Calculated properties

## Cs2Se3Ti [No. 63]
r2SCAN meta-GGA results
remark: doubtful
electron effective mass: 0.87 m₀

## Cs2KRbS2 [No. 115]
PBEsol+D3(BJ) results
electron effective mass: 0.34 m₀

## CsO8RbS2Sr [No. 160]
r2SCAN meta-GGA results
electron effective mass: 0.48 m₀

## Al2As5BGa2 [No. 160]
r2SCAN meta-GGA results
electron effective mass: 0.10 m₀